Simulation summary

We ran DFT (PBEsol) on the cubic Ti$_2$CrIr (110) surface (space group Fm$\bar{3}$m) (d$_{slab}$ = 8.6 Å) and found that its surface energy is 2.7 J/m2. When I$_\text{S}$ (site 2 of 2) in a sheet of W$_3$MoS$_4$Te$_4$ (site fraction 1/12) is calculated with DFT (PBEsol), the calculated widest gap near the Fermi level is 1.163 eV and the calculated gap between filled and empty levels is 0.000 eV. When the orthorhombic KPbF$_2$Br (100) surface (space group Cmcm) (d$_{slab}$ = 8.9 Å) is calculated with HSE06 hybrid DFT, the surface energy is 0.3 J/m2. We ran DFT (PBEsol) on a neutral Cd_Te center (site 6 of 6) in Cd8SSeTe6 (space group #8) (32-atom host supercell) and found that its calculated gap between filled and empty levels is 0.000 eV. We ran WC on Sb$_\text{Si}$ in monoclinic Cu$_2$CdSiSe$_2$Te$_2$ (space group C2) (site fraction 1/5) (remark: doubtful) and found that its net spin moment of the cell is 0.474 μB and its largest spin moment on one atom is 0.041 μB. When Bi$_\text{Ti}$ (site 2 of 2) in D024 TiPt$_3$ (space group P6$_3$/mmc) (site fraction 1/12) is calculated with HSE06 hybrid DFT, the density of states within about 0.4 eV of the Fermi level is 0.295 states/eV per atom. When monoclinic Ag$_2$In$_2$GeO$_6$ (space group C2/m) is calculated with DFT (PBEsol), the hole mass (harmonic mean over directions) is 1.685 m_e, the shear modulus (Hill average) is 30.04 GPa, the Young's modulus (Hill average) is 81.33 GPa, the Poisson's ratio (Hill average) is 0.354 and the longitudinal speed of sound in a polycrystal is 4.568 km/s. We ran DFT (PBEsol) on monoclinic NaAgPbSe$_2$ (space group P2/c) and found that its hole mass (harmonic mean over directions) is 0.528 m_e. When C15 TaCo$_2$ (space group Fd$\bar{3}$m) is calculated with r2SCAN meta-GGA, the density of states within about 0.4 eV of the Fermi level is 1.010 states/eV per atom, the spin polarisation near the Fermi level is 5.00 % and the largest spin moment on one atom is 1.459 μB. When neutral Va$_\text{V}$ (site 3 of 3) in orthorhombic V$_3$Cr$_3$Mn$_2$ (space group Pmmm) (pure-element reservoirs, 32-atom supercell) is calculated with DFT (PBEsol), the formation energy is 3.9 eV. When P substituting for Si (site 7 of 7) in SiC (space group Cm) (14.3% P) is calculated with r2SCAN meta-GGA, the density of states within about 0.4 eV of the Fermi level is 0.074 states/eV per atom. When the (010) surface of La3Au4Sn2 (space group C2/m) (7.0 Å film) is calculated with HSE06 hybrid DFT, the calculated band gap is 0.0 eV. When TiPtNiZn (space group I-4m2) is calculated with rMS-RPBEl, the mean Fermi velocity is 1.972 10⁵ m/s. We ran MACE-MPA-0 (machine-learned potential) on neutral Pt$_\text{Al}$ (next to 4 Pt and 3 Ru) in monoclinic Ru$_3$Pt$_4$NiAl$_4$ (space group Cm) (pure-element reservoirs, 36-atom supercell) and found that its formation energy is 1.6 eV. When monoclinic Zr$_2$Pt$_2$S$_3$Se$_5$ (space group Pm) is calculated with rev-vdW-DF2, the density of states within about 0.4 eV of the Fermi level is 0.147 states/eV per atom. We ran DFT-LDA on monoclinic Sc$_8$C$_2$N$_3$ (space group C2/m) (remark: doubtful: the average over energy may be far from the value at the Fermi level itself, and can even change the other way) and found that its density of states within about 0.4 eV of the Fermi level is 0.577 states/eV per atom. When a 2D sheet of monoclinic PtS$_2$Cl$_2$ (space group C2/m) (3 monolayers) is calculated with r²SCAN+D3(BJ), the ionization potential is 7.1 eV. When Ge substituting for Mn (4-fold site) in LaMn7O12 (space group Im-3) (1 in 14) is calculated with vdW-DF-C09 (remark: doubtful: it includes the strain energy of another functional's geometry), the substitution energy is 2.1 eV. When neutral As$_\text{Sb}$ in tetragonal In$_4$As$_3$Sb (space group I$\bar{4}$2m) (pure-element reservoirs, 32-atom supercell) is calculated with rMS-RPBEl (remark: doubtful: it includes the strain energy of another functional's geometry), the formation energy is -0.4 eV. When the monoclinic Ta$_2$SnO$_6$ (110) surface (space group C2/m) (d$_{slab}$ = 10.6 Å) is calculated with r2SCAN meta-GGA (remark: doubtful: the cells may differ in a second way, such as a distortion that only some of them made, so their differences needn't come from the stated change), the surface energy is 0.6 J/m2. When the trigonal MgPbSnSe$_3$ (11$\bar{2}$0) surface (space group P3m1) (d$_{slab}$ = 4.1 Å) is calculated with DFT-LDA, the ionization potential is 5.1 eV. We ran DFT (PBEsol) on neutral H$_\text{i}$ in cubic ScWF$_6$ (space group Fm$\bar{3}$m) (32 atoms per supercell) and found that its density of states within about 0.4 eV of the Fermi level is 0.923 states/eV per atom. When La8CuSn2 (space group P-1) is calculated with r2SCAN meta-GGA, the density of states within about 0.4 eV of the Fermi level is 1.057 states/eV per atom. When the (010) surface of In3Al2PSb4 (space group Cm) (8.8 Å film) is calculated with r2SCAN meta-GGA, the mean distance to the nearest neighbour is 2.601 Å, the distance between the film's outermost nuclei is 7.497 Å and the shortest distance between two atoms is 2.316 Å.